DFT results

With PBEsol on HSE06 geometries, we obtain for the zirconium-sulfur pair (Zr(Hf)–S(O)) in monoclinic HfO₂ (space group P2₁/c) (charge -1, spin 1/2, on the O site with 3 Hf at a mean 2.08 Å, about C1 symmetry, nucleus: Hf with 7 O at 2.05 to 2.25 Å, 3.3 Å from the atom with the most spin) (remark: hardly checked against measurements for such a metal; the isotropic part lacks core polarization) an isotropic ¹⁷⁷Hf hyperfine coupling a of 7.00 MHz and an axial ¹⁷⁷Hf hyperfine coupling b (A∥ = a + 2b) of -0.68 MHz.
With rev-vdW-DF2, we obtain for HCl on Al-terminated Al₃Ta(110) with 9.3 C atoms per nm² preadsorbed (in-plane cell area 1.4 nm²) (remark: this method missed its lab check on clean surfaces; the surface itself rearranges; an adsorbed state may be short-lived; the layer has a lower arrangement that the search missed; the search may have missed a lower arrangement of the layer; may include a further rebuilding of the surface) an adsorption energy (negative if bound) of -0.42 eV and a change in adsorption energy from the clean surface (positive if weaker) of -0.14 eV.
With TASK on r2SCAN geometries, we obtain for MgZnO₂ (Pmc2₁) with 3.12% Nb on the Mg site, 6.6×10²⁰ Nb atoms/cm³ (ordered alloy supercell, periodic charge-neutral doping, pristine r2SCAN lattice constants, SOC not included) (remark: the same calculation in HSE06 missed its lab check) a calculated change in the band gap (undoped host with as many electrons in jellium) of -0.048 eV, a rise of the absorption edge (undoped host with as many electrons in jellium) of 0.652 eV, an optical effective mass (undoped host with as many electrons in jellium) of 0.456 m_e and a unscreened plasma energy (undoped host with as many electrons in jellium) of 1.41 eV.
Calculations on Re on Hf's site in amorphous Hf41Si11N48 (mean over sites) with PBEsol on r2SCAN geometries (remark: not checked against measurements; a learned potential made the glass; the electronic state varies in some hops; some hops don't start from their lowest state; some hops end in hardly any well; sites were chosen for an easy hop of the host's atom) yield a barrier to hop into a neighbouring Hf vacancy of 1.65 eV and an activation energy of the vacancy hop relative to Hf's own (barrier difference less binding) of 0.26 eV.
With r²SCAN, we obtain for W (bcc) sigma-5 (310)[001] symmetric tilt boundary containing Mg (area per solute atom of 0.79 nm²) (remark: only its sign was checked against measurements) a Rice-Wang change in the work of separation per solute atom (negative if embrittling) (solute at its most stable site on either fracture surface) of -2.57 eV and a change in the work of separation per area (solute at its most stable site on either fracture surface) of -0.52 J/m².
With harmonic transition-state theory on optB88-vdW//rev-vdW-DF2, we obtain for dissociation of adsorbed W(CH₃)₆ into W(CH₂)(CH₃)₅* and H* on Si-terminated WSi₂(112) (tetragonal phase) bearing 4.8 CH₃ per nm² (in-plane cell area 1.24 nm²) (remark: the same calculation in rev-vdW-DF2 missed its lab check on clean surfaces' barriers; a lower path, on which other bonds change too, may exist; may be too fast, as any rise to the separated fragments isn't counted) a log10 of the forward rate constant in s⁻¹ (200 °C) of -9.3, a log10 of the forward rate constant in s⁻¹ (300 °C) of -5.5, a log10 of the forward rate constant in s⁻¹ (400 °C) of -2.7 and a log10 of the reaction probability per collision from the gas (300 °C, if the layer doesn't block it) of -18.1.
With optB88-vdW on rev-vdW-DF2 geometries, we obtain for an ordered monolayer of the carboxylic acid C11H5F17O2 (R-COOH → RCOO* + H*, R = 1H,1H,2H,2H-perfluorodecyl, H* on a surface anion) on bare La₂O₃(0001) in its hexagonal polymorph (coverage 2.99 molecules nm⁻², 2 per surface cell) (remark: not checked against measurements; includes a rearrangement of the surface) a reaction energy per molecule (from the uncoated surface and the gas, negative if favourable) of -3.04 eV.
Calculations on the etch step Cl(g) → Cl (on its neighbour Si), with the surface's Si-Si parted (the first reaction of Cl• near the Si-Si back bond of (*Si)2(*SiH)SiCl) on mono-H-terminated Si(100)-(2×1) (one H bonded to each dimer atom) (surface area of 1.18 nm² per cell) with HSE06-D3(BJ)//r2SCAN+rVV10 (remark: not checked against measurements; the path was followed in a higher electronic state; without the halogen atom's spin-orbit coupling) yield a reaction energy (from the separated reactants to the product) of -1.74 eV.
With HSE, we obtain for Mg on Al's site next to N on O's site in α-Al2O3 (space group R-3c) (charge +3, spin 1/2, about C1 symmetry) a net spin on all the Al atoms of 0.03 electrons, a net spin on all the Mg atoms of 0.01 electrons, a net spin on all the N atoms of 0.65 electrons and a net spin on all the O atoms of 0.31 electrons.
Calculations on a C atom (bonded to 2 H and C, and to 3 Cu of the surface) of intact adsorbed C2H5 on uncovered (111) face of copper (areal coverage of 1.14 per square nanometer) with r2SCAN ΔSCF on r2SCAN+rVV10 geometries (remark: not checked against measurements) yield a core-level C 1s binding-energy shift (relative to C bonded to 4 H in gaseous CH4, after adding the adsorbate-free surface's work function) of -2.32 eV, an initial-state part of the C 1s shift (relative to C bonded to 4 H in gaseous CH4, after adding the adsorbate-free surface's work function) of 2.03 eV and a final-state (screening) part of the C 1s shift (relative to C bonded to 4 H in gaseous CH4, after adding the adsorbate-free surface's work function) of -4.35 eV.
Calculations on the transition state of the gas-phase ligand exchange Pt(CH3)2(cod) + GeH4 → PtH(CH3)(cod) + GeH3CH3 (singlet path, step 2 of 2; cod: 1,5-cyclooctadiene) with ωB97X-D3(BJ) yield a magnitude of the imaginary frequency of 286 cm-1, a Pt-Ge distance (additional bond between the two reactants) of 2.57 Å, a Pt-Ge Mayer bond order (additional bond between the two reactants) of 0.47 and a total Hirshfeld charge on the first reactant's atoms of 0.12 e.
With r2SCAN on HSE06 geometries, we obtain for Mn on Ga's site next to interstitial Be in wurtzite GaN (space group P63mc) (charge +1, spin 5/2, about Cs symmetry, nucleus: Ga with 4 N at 1.88 to 2.03 Å and 1 Be at 2.27 Å, 3.6 Å from the atom with the most spin, mean of 2 alike) a quadrupole coupling eQVzz/h of ⁶⁹Ga of 37.5 MHz and a net spin on the atom (in its Voronoi cell) of 0.008 electrons.